Relaxed structures from a DFT study of the reaction Ni(CH2CHCH2)(Cp)* → Ni(CH2CHCH)(Cp)* + H* on Al/Ni-terminated NiAl(110) precovered with 4.3 C2H5 per nm²

They can include metastable forms and reference structures, such as a clean host or a free molecule. Learned potentials proposed many of the starting structures, and made any amorphous part.

A slab (Al32C8H20Ni32), relaxed in rev-vdW-DF2 with the first 32 atoms held:
92
Lattice="9.9787 0 0 -3.3262 9.408 0 0 0 27.5" pbc="T T F"
Ni 0 0 6
Al 2.495 0 6
Ni 4.989 0 6
Al 7.484 0 6
Al -0.832 2.352 6
Ni 1.663 2.352 6
Al 4.158 2.352 6
Ni 6.652 2.352 6
Ni -1.663 4.704 6
Al 0.832 4.704 6
Ni 3.326 4.704 6
Al 5.821 4.704 6
Al -2.495 7.056 6
Ni 0 7.056 6
Al 2.495 7.056 6
Ni 4.989 7.056 6
Al 0.832 1.176 8.037
Ni 3.326 1.176 8.037
Al 5.821 1.176 8.037
Ni 8.316 1.176 8.037
Ni 0 3.528 8.037
Al 2.495 3.528 8.037
Ni 4.989 3.528 8.037
Al 7.484 3.528 8.037
Al -0.832 5.88 8.037
Ni 1.663 5.88 8.037
Al 4.158 5.88 8.037
Ni 6.653 5.88 8.037
Ni -1.663 8.232 8.037
Al 0.832 8.232 8.037
Ni 3.326 8.232 8.037
Al 5.821 8.232 8.037
Ni 5.033 0.007 10.031
Ni 1.672 2.314 9.985
Al -0.825 2.357 10.036
Al 0.813 4.683 9.998
Ni 0.003 7.032 10.046
Al -2.461 7.074 10.04
Ni -3.3 9.405 10.028
Al 4.168 2.357 10.058
Ni 6.679 2.394 10.112
Ni 3.319 4.722 10.059
Al 5.792 4.681 10.063
Ni 4.975 7.036 10.067
Al 2.518 7.078 10.07
Al -0.822 9.388 10.071
Al 4.159 9.399 10.059
Ni 8.28 4.698 10.156
Ni 8.348 1.199 11.923
Ni 0.012 3.549 11.934
Ni 1.613 5.83 11.875
Ni 6.625 5.921 11.86
Ni 3.333 1.167 11.97
Ni 4.937 3.509 12.04
Al 0.875 8.25 12.045
Al 5.814 8.265 12.046
Al 5.817 1.188 12.111
Al 2.43 3.482 12.06
Ni -1.662 8.254 12.08
Al 0.838 1.2 12.159
Al -0.809 5.915 12.241
Al 4.093 5.855 12.24
Ni 3.366 8.239 12.185
Al 7.512 3.518 12.439
H 5.094 3.803 13.932
C 4.479 4.743 13.989
C -1.341 6.996 13.991
H -1.798 8.028 13.978
C 3.551 8.12 14.224
H -2.16 6.381 14.394
C 7.658 3.642 14.487
H 5.195 5.434 14.464
H 3.036 7.205 14.545
H 2.754 3.547 14.639
H 5.605 7.418 14.622
H 2.915 8.956 14.558
H -1.243 3.789 14.682
H 0.623 7.732 14.655
H 5.414 9.176 14.714
H 7.149 4.549 14.85
H 7.677 1.507 14.924
C 3.306 4.457 14.938
C 4.907 8.22 14.922
H 2.57 5.272 14.973
C -0.166 7.031 14.98
H 6.074 2.242 15.09
H 0.309 6.044 15.087
C 7.153 2.417 15.249
H 3.669 4.282 15.966
H -0.498 7.36 15.98
H 4.795 8.142 16.02
H 7.305 2.517 16.339
